First-principles data

splitting of adsorbed SiH2Br2 into adsorbed SiHBr2 and one hydrogen adatom on the silicon-terminated (10-11) plane of hexagonal MoSi2; RPBE//rev-vdW-DF2 (remark: not checked against measurements; the surface itself rearranges; a bond is so stretched that an adsorbate may be little more than its pieces); ΔE_r (each adsorbed species calculated separately): -0.55 eV
amorphous multicomponent oxide with In, Ga and Zn cations in a mole ratio of 5:1:6, O atom (bonded to 1 In and 2 Zn; 3.95 Å from the defect) at an O vacancy holding two H (charge 0; as one H on metal and a hydroxyl; the missing O was bonded to 2 In and 1 Ga; nearest metals Ga at 1.9 Å, In at 2.3 Å, In at 2.5 Å, Zn at 3.2 Å and Zn at 3.8 Å); r²SCAN (remark: not checked against measurements; a learned potential made the glass; it may ionize in a larger cell; with the core hole its sign may differ); initial-state contribution to the O 1s binding energy shift from the average over O atoms in the defect-free film: -0.25 eV; O 1s binding energy shift without final-state effects, relative to the same atom in the absence of the defect: -0.11 eV
hexagonal molybdenum phosphide in P-6m2, hexagonal, Ag_i diffusion; PBEsol on r2SCAN geometries (remark: not checked against measurements); in-plane migration barrier, (001) plane: 0.85 eV; activation energy for migration in three dimensions: 1.76 eV; transition-state solution energy of Ag, highest saddle, vs. elemental bulk Ag: 8.16 eV
HZO in P-1, triclinic, point defect Rh_Zr, atomically ordered alloy; r2SCAN with HSE06 band edges (remark: a further charge may be stable); highest stable charge state: 2 e